We ran ωB97M-V/SMD//B3LYP-D4 on the aqueous cleavage of the Si-O bond of Si(C(CH3)3)(CH3)2-OSiH3 (a cluster model of a silylated oxide or low-k film) by F⁻ (3 extra explicit H2O, [etchant] = 1 M, direct, adduct-free alternative to the lowest pathway found) (remark: this method missed its lab check) and found that its maximum Gibbs energy rise from the reactants or any minimum to a later transition state at 25 °C is 109.0 kJ mol⁻¹.
When H3PO4-mediated Si–O bond scission in aqueous SiF3-OSn(OH)3 (a molecular model of tin silicate) (microsolvated by 3 extra waters, 1 mol/L etchant, associative route) is calculated with ωB97M-V/SMD//B3LYP-D4 (remark: this method missed its lab check; the metal has fewer neighbors than in many solids, so may react far more easily than its film; the metal may hold too few waters; forms with a further bridge, which can be much lower, were left out), the maximum Gibbs energy rise from the reactants or any minimum to a later transition state at 25 °C is 35.1 kJ mol⁻¹ and the log10 of the pseudo-first-order Eyring rate constant per bond in s⁻¹ at 25 °C and 1 mol/L etchant is 6.6.
We ran LC-ωPBE-D3(BJ)/SMD//B3LYP-D4 on the aqueous cleavage of the Si-C bond of Si(OH)3-CH3 (a cluster model of a low-k organosilicate) by water (no further explicit waters, etchant at 1 mol/L, an alternative to the lowest path found, dissociative path) (remark: this method missed its lab check) and found that its maximum Gibbs energy rise from the reactants or any minimum to a later transition state at 25 °C is 227.5 kJ mol⁻¹.
We ran DLPNO-CCSD(T)/CBS//B3LYP-D4 plus ωB97M-V/SMD solvation on the wet-etch reaction in which aqueous HF2⁻ breaks the Si-Si bond of silicon modeled as a Si(SiH3)F2-SiH3 cluster (no extra explicit waters, [etchant] = 1 mol/L, by an associative mechanism) (remark: this method missed its lab check; with so few waters the barrier may be far off) and found that its maximum Gibbs energy rise from the reactants or any minimum to a later transition state at 25 °C is 62.5 kJ mol⁻¹ and its log10 of the pseudo-first-order Eyring rate constant per bond in s⁻¹ at 25 °C and 1 mol/L etchant is 1.8.
We ran r2SCAN-D4/SMD//B3LYP-D4 on the aqueous cleavage of the Zr-O bond of Zr(OSiH3)2(OH)-OSiH3 (a cluster model of a silicate of Zr) by water (microsolvated by 3 additional waters, hydrolysis in pure water) (remark: this method missed its lab check; the metal has fewer neighbors than in many solids, so may react far more easily than its film; the metal may hold too few waters; ωB97M-V's barriers on metals are below measured ones; forms with a further bridge, which can be much lower, were left out) and found that its maximum Gibbs energy rise from the reactants or any minimum to a later transition state at 25 °C is 48.5 kJ mol⁻¹ and its log10 of the reaction rate per bond in 1/s from the Eyring equation for pure water at 25 °C is 4.3.
When the Ga(OH)2(H2O)-OGa(OH)2(H2O) + 2 HF reaction (aqueous, Ga-O cleavage, Ga2O3 cluster model) (via initial addition of the incoming ligand to the metal, 1 M etchant as a preformed complex, 3 added explicit waters) is calculated with ωB97M-V/C-PCM//B3LYP-D4 (remark: this method missed its lab check; the metal has fewer neighbors than in many solids, so may react far more easily than its film; the metal may hold too few waters; ωB97M-V's barriers on metals are below measured ones; forms with a further bridge, which can be much lower, were left out), the maximum Gibbs energy rise from the reactants or any minimum to a later transition state at 25 °C is 43.9 kJ mol⁻¹ and the log₁₀(k_TST/s⁻¹) per bond (25 °C, [preassociated etchant] = 1 M) is 5.1.
When the aqueous cleavage of the Zn-O bond of Zn(OH)(H2O)2-OSn(OH)3 (a cluster model of an oxide of In, Ga, Zn or Sn, such as IGZO or ITO) by oxalic acid (3 further explicit waters, etchant at 1 mol/L, a path on which the metal first binds the new group) is calculated with ωB97M-V/SMD//B3LYP-D4 (remark: this method missed its lab check; the metal has fewer neighbors than in many solids, so may react far more easily than its film; the metal may hold too few waters; ωB97M-V's barriers on metals are below measured ones; forms with a further bridge, which can be much lower, were left out), the maximum Gibbs energy rise from the reactants or any minimum to a later transition state at 25 °C is 9.8 kJ mol⁻¹ and the log10 of the pseudo-first-order Eyring rate constant per bond in s⁻¹ at 25 °C and 1 mol/L etchant is 11.1.
When the aqueous oxidation of the Si-Ge bond of Si(OH)-Ge at a corner of a ten-atom cage cut from silicon and capped with H, as on a (111) face, with Si elsewhere (a cluster model of SiGe) by HO2⁻ (microsolvated by 3 additional H2O, c(etchant) = 1 mol/L, oxidation in multiple steps) is calculated with ωB97M-V/C-PCM//B3LYP-D4 (remark: this method missed its lab check; ωB97M-V's barriers for Ge and SiGe are far above those from measured etch rates), the maximum Gibbs energy rise from the reactants or any minimum to a later transition state at 25 °C is 41.0 kJ mol⁻¹ and the log10 of the pseudo-first-order Eyring rate constant per bond in s⁻¹ at 25 °C and 1 mol/L etchant is 5.6.
When the aqueous cleavage of the B-N bond of B(NH2)2-NHB(NH2)2 (a cluster model of boron nitride) by HF (3 further explicit waters, etchant at 1 mol/L, associative path) is calculated with PBE0-D3(BJ)/SMD//B3LYP-D4 (remark: this method missed its lab check; probably overstates the barrier, as another protonated group would leave first), the maximum Gibbs energy rise from the reactants or any minimum to a later transition state at 25 °C is 42.2 kJ mol⁻¹ and the log10 of the pseudo-first-order Eyring rate constant per bond in s⁻¹ at 25 °C and 1 mol/L etchant is 5.4.
We ran ωB97M-V/C-PCM//B3LYP-D4 on the wet-etch step in which aqueous OH⁻ breaks the Ge-O bond of the GeO2 cluster model Ge(OH)3-OGe(OH)3 (microsolvated by 2 extra waters, 1 mol/L etchant, associative route) (remark: this method missed its lab check) and found that its maximum Gibbs energy rise from the reactants or any minimum to a later transition state at 25 °C is 33.3 kJ mol⁻¹ and its log10 of the pseudo-first-order Eyring rate constant per bond in s⁻¹ at 25 °C and 1 mol/L etchant is 7.0.
We ran PBE0-D3(BJ)/SMD//B3LYP-D4 on the aqueous cleavage of the Si-O bond of Si(OH)F2-OSiH3 (a cluster model of SiO2) by acid hydrolysis with H3O⁺ (4 further explicit waters, etchant at 1 mol/L, associative path) (remark: this method missed its lab check; probably too high, as the hydronium must stay beside the bond) and found that its maximum Gibbs energy rise from the reactants or any minimum to a later transition state at 25 °C is 61.7 kJ mol⁻¹ and its log10 of the pseudo-first-order Eyring rate constant per bond in s⁻¹ at 25 °C and 1 mol/L etchant is 2.0.
We ran ωB97M-V/SMD//B3LYP-D4 on the splitting of the Zn(OH)(H2O)2-OGa(OH)2(H2O) cluster at its Zn-O linkage by HF2⁻ in aqueous medium (model for IGZO, ITO and other In, Ga, Zn or Sn oxides) (3 additional explicit waters, etchant concentration 1 mol/L, via initial coordination of the entering group to the metal) (remark: this method missed its lab check; another path, with a much lower barrier, may be taken instead; rough, as its top isn't a saddle; the metal has fewer neighbors than in many solids, so may react far more easily than its film; the metal may hold too few waters; ωB97M-V's barriers on metals are below measured ones; forms with a further bridge, which can be much lower, were left out) and found that its maximum Gibbs energy rise from the reactants or any minimum to a later transition state at 25 °C is 24.4 kJ mol⁻¹ and its log10 of the pseudo-first-order Eyring rate constant per bond in s⁻¹ at 25 °C and 1 mol/L etchant is 8.5.
We ran ωB97M-V/C-PCM//B3LYP-D4 on the corner-site Si(OH)-Si bond of a Si10 cluster model of H-terminated Si(111), oxidized in water by a H2O2 + HF mixture (+3 explicit H2O, [etchant] = 1 mol/L, preassociated, alternative to the lowest path, stepwise oxidation) (remark: this method missed its lab check) and found that its maximum Gibbs energy rise from the reactants or any minimum to a later transition state at 25 °C is 114.1 kJ mol⁻¹.
When the aqueous cleavage of the In-Sb bond of InCl2(H2O)-SbH2 (a cluster model of InSb) by HBr (3 further explicit waters, etchant at 1 mol/L, its parts already together, an alternative to the lowest path found, a path on which the metal first binds the new group) is calculated with ωB97M-V/C-PCM//B3LYP-D4 (remark: this method missed its lab check; the metal has fewer neighbors than in many solids, so may react far more easily than its film; the metal may hold too few waters; ωB97M-V's barriers on metals are below measured ones), the maximum Gibbs energy rise from the reactants or any minimum to a later transition state at 25 °C is 81.0 kJ mol⁻¹.
When the aqueous cleavage of the Si-O bond of Si(OH)2F-OH by HF2⁻ with NH4⁺ (3 extra explicit H2O, [preassociated etchant] = 1 M, associative mechanism) is calculated with r2SCAN-D4/SMD//B3LYP-D4 (remark: this method missed its lab check), the maximum Gibbs energy rise from the reactants or any minimum to a later transition state at 25 °C is 30.3 kJ mol⁻¹ and the log₁₀(k_TST/s⁻¹) per bond (25 °C, [preassociated etchant] = 1 M) is 7.5.
When the wet-etch reaction in which aqueous OH⁻ breaks the Si-Si bond of silicon modeled as a Si(SiH3)F2-SiH3 cluster (microsolvated by 6 extra waters, 1 mol/L etchant, associative route) is calculated with ωB97M-V/C-PCM//B3LYP-D4 (remark: this method missed its lab check; the vibrations don't confirm a saddle), the maximum Gibbs energy rise from the reactants or any minimum to a later transition state at 25 °C is 38.1 kJ mol⁻¹ and the log10 of the pseudo-first-order Eyring rate constant per bond in s⁻¹ at 25 °C and 1 mol/L etchant is 6.1.